DFT results

clean (100)-oriented TiN surface, reaction Ru(EtCp)2 → C14H17Ru* + H* (by C-H scission, on the surface's metal atoms; Ru(EtCp)2 = bis(ethylcyclopentadienyl)ruthenium) at a full inhibitor layer of p-toluidine (bound by toluidine → C7H8N* + ½ H2; 5.6 per nm²), less one molecule per cell,, surface cell area 1.78 nm²; r²SCAN+rVV10 (remark: not checked against measurements; from a constrained structure, not a true saddle); ΔE‡ relative to the separated reactants: 3.49 eV; Ea from the adsorbed state: 4.23 eV; ΔETS = ETS(with inhibitor) − ETS(without inhibitor), best site on each surface: 3.17 eV
clean Ru(0001) surface, reaction Ru(tmm)(CO)3 → C7H5O3Ru* + H* (by C-H scission; Ru(tmm)(CO)3 = tricarbonyl(trimethylenemethane)ruthenium) at a full inhibitor layer of octylphosphonic acid (bound by OctPO3H2 → PC8H18O3* + ½ H2; 5.7 per nm²), surface cell area 1.57 nm²; optB88-vdW//r²SCAN+rVV10 (remark: not checked against measurements; an inhibitor lifts off the surface, over an unknown barrier; from a constrained structure, not a true saddle; includes a rearrangement of the surface; the inhibitors move aside, over an unknown barrier); ΔE‡ relative to the separated reactants: 8.52 eV; Ea from the adsorbed state: 8.99 eV; ΔETS = ETS(with inhibitor) − ETS(without inhibitor), best site on each surface: 11.24 eV
amorphous SiO2 with 4.1 OH per 100 Å² of surface, bis(ethylcyclopentadienyl)ruthenium adsorbed on a full inhibitor layer of benzoic acid (bound by PhCOOH + OH* → C7H5O2* + H2O; 3.4 per nm²), less one molecule per cell,, surface cell area 1.45 nm²; HSE06-D3(BJ)//r²SCAN+rVV10 (remark: not checked against measurements; one patch of a glass that a learned potential made; the slab has a lower form); energy of molecular adsorption, with negative values meaning bound: -1.26 eV
wz-CoO(0001) with 5.7 bridging OH nm⁻², as a model of the native oxide on cobalt, reaction MoO2Cl2 → MoO2Cl* + Cl* at a full inhibitor layer of butanethiol (bound by BuSH + OH* → C4H9S* + H2O; 5.7 per nm²), less one molecule per cell,, supercell area 1.40 nm², p_gas = 10 Pa; transition-state theory on r²SCAN+rVV10 (remark: not checked against measurements; a product has no bond to the surface, and might desorb; a surface atom is drawn up, over an unknown barrier; from a constrained structure, not a true saddle; the product can fall back, so it assumes a further step that takes 1 s; the top may be a constrained point on the way into the layer; with estimated vibrations); log10 of the net turnover frequency in s⁻¹ at 250 °C, neglecting competing reactions: -3.8; log10 of the net turnover frequency in s⁻¹ at 400 °C, neglecting competing reactions: -5.8; log10 of the net turnover frequency in s⁻¹ at 550 °C, neglecting competing reactions: -7.1
amorphous RuO2 film on Ru(0001) bearing 3.8 OH/nm² (model of the native oxide on Ru), reaction O-H* + HfCp2Cl2 → O-Hf(C5H5)2Cl* + HCl (HfCp2Cl2 = dichlorobis(cyclopentadienyl)hafnium), supercell area 1.57 nm², p_gas = 10 Pa; transition-state theory on rev-vdW-DF2//r²SCAN+rVV10 (remark: this method missed its lab check on sticking probabilities; a lower path may exist; includes a rearrangement of the surface; its electronic state is in doubt; one patch of a glass that a learned potential made); log10 of the net turnover frequency in s⁻¹ at 150 °C, neglecting competing reactions: 4.1; log10 of the net turnover frequency in s⁻¹ at 250 °C, neglecting competing reactions: 3.8; log10 of the net turnover frequency in s⁻¹ at 350 °C, neglecting competing reactions: 3.2; log10 of the net turnover frequency in s⁻¹ at 450 °C, neglecting competing reactions: 2.7
amorphous Si3N4 with 4.3×10¹⁴ cm⁻² NH2 and 4.3×10¹⁴ cm⁻² NH, tricarbonyl(trimethylenemethane)ruthenium adsorbed on a full inhibitor layer of 1,2-ethanedithiol (bound by ethanedithiol + NH2* → C2H5S2* + NH3; 3.4 per nm²), less one molecule per cell,, supercell area 1.16 nm², p_gas = 10 Pa; transition-state theory on optB88-vdW//r²SCAN+rVV10 (remark: not checked against measurements; one patch of a glass that a learned potential made; the reference layer relaxed to a lower form; the slab has a lower form; with estimated vibrations); log10 of the fractional coverage of physisorbed or chemisorbed intact molecules in equilibrium with the gas at 250 °C, not counting reactions: -5.1
amorphous HfO2 with 6.7 × 10¹⁴ F atoms/cm², reaction MoCl5 → MoCl4* + Cl*, supercell area 1.19 nm², p_gas = 10 Pa; transition-state theory on optB88-vdW//r²SCAN+rVV10 (remark: r2SCAN+rVV10 missed its lab check on sticking probabilities; a lower path may exist; one patch of a glass that a learned potential made; the product can fall back, so it assumes a further step that takes 1 s; the slab has a lower form); log10 of the net turnover frequency in s⁻¹ at 150 °C, neglecting competing reactions: 4.1; log10 of the net turnover frequency in s⁻¹ at 250 °C, neglecting competing reactions: 3.8; log10 of the net turnover frequency in s⁻¹ at 350 °C, neglecting competing reactions: 2.0; log10 of the net turnover frequency in s⁻¹ at 450 °C, neglecting competing reactions: -0.1
distorted bare cubic TaN(100) surface, reaction Si(nPr)(OMe)3 → C6H15O3Si* + H* (by C-H scission, with the H going to the surface's N; Si(nPr)(OMe)3 = trimethoxy(propyl)silane), surface cell area 1.54 nm²; r²SCAN+rVV10 (remark: this method missed its lab check on barriers; a structure isn't fully relaxed; the ideal slab's distortion is peculiar to this cell); Ea from the adsorbed state: 1.55 eV; ΔE‡ relative to the separated reactants: -1.71 eV
amorphous Al2O3 with 7.2 OH per 100 Å² of surface, reaction O-H* + MoF6 → O-MoF5* + HF at a full inhibitor layer of butylphosphonic acid (bound by BuPO3H2 + OH* → PC4H10O3* + H2O; 5.4 per nm²), supercell area 1.11 nm², p_gas = 10 Pa; transition-state theory on r²SCAN+rVV10 (remark: not checked against measurements; from a constrained structure, not a true saddle; one patch of a glass that a learned potential made; the final products' energy is unknown; the reference layer relaxed to a lower form; the slab has a lower form; with estimated vibrations); log10 of the net turnover frequency in s⁻¹ at 250 °C, neglecting competing reactions: -44.2; log10 of the net turnover frequency in s⁻¹ at 400 °C, neglecting competing reactions: -34.5; log10 of the net turnover frequency in s⁻¹ at 550 °C, neglecting competing reactions: -28.3
hydroxylated monoclinic ZrO2(-111), with 4.5 bridging OH per nm², carrying the product of Ru(dmbd)(CO)3 → Ru(dmbd)(CO)2* + CO, reaction Ru(dmbd)(CO)2* + H2 → Ru(dmbd)(CO)2(H2) (which leaves the surface), supercell area 1.33 nm², p_gas = 10 Pa; transition-state theory on rev-vdW-DF2//r²SCAN+rVV10 (remark: not checked against measurements); log10 of the net turnover frequency in s⁻¹ at 150 °C, neglecting competing reactions: -2.4; log10 of the net turnover frequency in s⁻¹ at 250 °C, neglecting competing reactions: -1.0; log10 of the net turnover frequency in s⁻¹ at 350 °C, neglecting competing reactions: -0.1; log10 of the net turnover frequency in s⁻¹ at 450 °C, neglecting competing reactions: 0.6
clean Mo(110) surface, reaction MoF6 → MoF4* + F* + F* at a full inhibitor layer of butanethiol (bound by BuSH → C4H9S* + ½ H2; 5.9 per nm²), surface cell area 1.54 nm²; r²SCAN+rVV10 (remark: not checked against measurements; the inhibitors move aside, over an unknown barrier; the top may be a constrained point on the way into the layer); ΔE‡ relative to the separated reactants: -0.25 eV
Si0.5Ge0.5(100), with OH on each dimer's Si and H on its Ge, on alternate sides of the row, reaction O-H* + HfCl4 → O-HfCl3* + HCl, 1.22 nm² cell; HSE06-D3(BJ)//r²SCAN+rVV10 (remark: r2SCAN+rVV10 missed its lab check on barriers; one random arrangement of the alloy); Ea from the adsorbed state: 0.78 eV; ΔE‡ relative to the separated reactants: -0.59 eV